elemental silicon-I, N_{Si}–v_{Si}, charge +1, C3v symmetry, local vibrational mode: the only one, 2-fold degenerate / r²SCAN / harmonic frequency ω 671 cm-1 / harmonic vibrational frequency (64-site supercell, single k-point) 665 cm-1 / harmonic wavenumber after ¹⁴N → ¹⁵N isotopic substitution at the defect N atom 653 cm-1
In2O3 with an amorphous structure, O atom (bonded to 3 In; 3.03 Å from the defect) (the higher in shift of 2 such) at an O vacancy (charge 0; the missing O was bonded to 4 In; nearest metals In at 1.6 Å, In at 1.8 Å, In at 2.2 Å, In at 2.5 Å and In at 3.6 Å) / r²SCAN (remark: not checked against measurements; a learned potential made the glass; with the core hole its sign may differ) / ΔE_B(O 1s, initial state) with respect to the pristine-film O average 0.01 eV / ΔE_B(O 1s, initial state) with respect to the same site in the defect-free cell 0.04 eV
CoCp2 adsorbed on hydroxylated α-Al2O3(0001), with 15.3 bridging OH per nm², coverage 0.73 per nm², intact / RPBE-D3//r²SCAN+rVV10 (remark: not checked against measurements) / adsorption energy (negative if bound) -0.79 eV
bare Cu(111), ordered monolayer of the alkyne C6H10 (R-C≡CH → RCC* + ½ H2, R = butyl), 3.64 molecules per nm², 1 per cell / BEEF-vdW on rev-vdW-DF2 geometries (remark: not checked against measurements) / grafting energy per molecule from the vapour onto the ungrafted surface (favourable when negative) -0.50 eV / work function of the surface without the monolayer 4.98 eV
anatase TiO2(001) hydroxylated to 4.7 terminal OH groups/nm², S atom (in C2H5S; bonded to C, and to Ti of the surface; accepting an H bond from O) of the adsorbed product of the step OH* + EtSH → SEt* + H2O, at a coverage of 0.78/nm² / r²SCAN ΔSCF on r²SCAN+rVV10 geometries (remark: not checked against measurements; the real surface's full reconstruction is left out; the product may have lower forms) / S 2p3/2 binding energy shift vs. S bound to H and C in gaseous EtSH -2.12 eV / initial-state part of the S 2p3/2 shift (relative to S bonded to H and C in gaseous EtSH) 0.29 eV / final-state (screening) part of the S 2p3/2 shift (relative to S bonded to H and C in gaseous EtSH) -2.41 eV
gas-phase dissociative electron attachment e⁻ + SnH2(NMe3) → SnH(NMe3) + H⁻ / PBE0-D3(BJ)//ωB97X-D3(BJ) (remark: not checked against measurements) / thermochemical reaction threshold ΔE(0 K) 2.07 eV
single gas-phase pair of neutral O and Cs atoms, lowest-lying state found, taken as positive with the positive pole at Cs / scalar-relativistic r²SCAN / electric dipole moment at an internuclear distance of 0.5 Å 1.31 D / electric dipole moment at an internuclear distance of 0.6 Å 1.68 D / electric dipole moment at an internuclear distance of 0.7 Å 1.83 D / electric dipole moment at an internuclear distance of 0.8 Å 1.83 D / electric dipole moment at an internuclear distance of 0.9 Å 1.53 D / electric dipole moment at an internuclear distance of 1 Å 1.21 D
gas-phase dissociative electron attachment e⁻ + Mo(EtCp)(CO)(NO) → Mo(CO)(NO)⁻ + EtCp / ωB97M-V//ωB97X-D3(BJ) (remark: not checked against measurements; spin-contaminated) / thermochemical reaction threshold ΔE(0 K) 3.42 eV
3C-carborundum, Hf_{Si} center, neutral charge state / r²SCAN / distance between Hf and its 4 nearest C neighbours 2.09 angstrom / Hf–C bond-stretching force constant (4 nearest C neighbours) 15.3 eV/Å²
BaAu2Sn2 intermetallic (space group P4/nmm), r2SCAN-relaxed structure / PBEsol + Boltzmann transport with a constant mean free path (remark: not checked against measurements) / transverse Lorentz-force magnetoresistance Δρ/ρ (mean over three axes, B × MFP = 100 T nm) 3.3 % / transverse Lorentz-force magnetoresistance Δρ/ρ (mean over three axes, B × MFP = 1000 T nm) 70 % / ordinary (orbital) longitudinal magnetoresistance averaged over three axes at a field–mean-free-path product of 100 T nm 1.5 % / ordinary (orbital) longitudinal magnetoresistance averaged over three axes at a field–mean-free-path product of 1000 T nm 19 %
1,2,4-triazole adsorbed on hydroxylated monoclinic ZrO2(-111), with 4.5 bridging OH per nm², 0.75 intact molecules per nm² / r²SCAN+rVV10 / shortest bond length between an N atom of the adsorbate and an Zr atom of the surface 2.42 angstrom / min. d(H···O), H-bond with the adsorbed molecule's N-H as the donor 1.78 angstrom / largest change in N-H bond length on adsorption 0.032 angstrom / largest change in C-N bond length on adsorption -0.013 angstrom / largest change in C-H bond length on adsorption 0.000 angstrom
gas-phase reaction SiH3(OAc) → SiH3 + OAc / a collision-limit estimate on ωB97M-V//PBE0-D3(BJ) (remark: not checked against measurements) / log10 k_∞ (s⁻¹), upper bound, 200 °C -34.6 / log10 k_∞ (s⁻¹), upper bound, 300 °C -25.3 / log10 k_∞ (s⁻¹), upper bound, 400 °C -18.8
AbA-BcB-CaC-AbA stacked 4-layer WS2, stacking order: bottom → top, anions: uppercase / rev-vdW-DF2 (remark: not checked against measurements) / lattice constant (fixed at the monolayer value) 3.170 angstrom / binding energy per pair of adjacent layers 22.50 meV/Å² / change in electrostatic potential from the bottom vacuum to the top vacuum -183.2 mV / P_2D (out of plane, positive upward) -1.622 pC/m
oxidative attack of HO2⁻ on the Si–Si bond of the Si(OH)3–SiH3 cluster model of Si in water, 4 extra explicit H2O, [etchant] = 1 M, multistep oxidation pathway / ωB97M-V/SMD//B3LYP-D4 (remark: this method missed its lab check) / gas-phase electronic contribution to ΔG‡ at 25 °C 34.5 kJ/mol / continuum solvation contribution to ΔG‡ at 25 °C 6.6 kJ/mol / zero-point energy contribution to the Gibbs free energy of activation at 25 °C -2.4 kJ/mol / thermal enthalpy contribution to ΔG‡ at 25 °C -0.9 kJ/mol / ΔG‡ − ΔH‡ at 25 °C (entropic term, −TΔS‡) 4.2 kJ/mol
SiH2 adsorbed on Si-terminated TaSi2(10-12) / r²SCAN+rVV10//rev-vdW-DF2 (remark: the same calculation in rev-vdW-DF2 missed its lab check) / formation energy w.r.t. SiH4(g) + H2(g) -0.90 eV
clean CoSi2(111) surface with Si-Co-Si trilayer termination, reaction SiMe3(NMe2) → SiMe3* + NMe2* (SiMe3(NMe2) = (dimethylamino)trimethylsilane), in-plane cell area 1.10 nm², pressure of the gas 10 Pa / transition-state theory on optB88-vdW//r²SCAN+rVV10 (remark: r2SCAN+rVV10 missed its lab check on sticking probabilities; the product can fall back, so it assumes a further step that takes 1 s; with estimated vibrations) / log10 of the site-normalized net reaction rate in s⁻¹ at 150 °C, with competing channels neglected -6.9 / log10 of the site-normalized net reaction rate in s⁻¹ at 250 °C, with competing channels neglected -8.3 / log10 of the site-normalized net reaction rate in s⁻¹ at 350 °C, with competing channels neglected -9.2 / log10 of the site-normalized net reaction rate in s⁻¹ at 450 °C, with competing channels neglected -9.8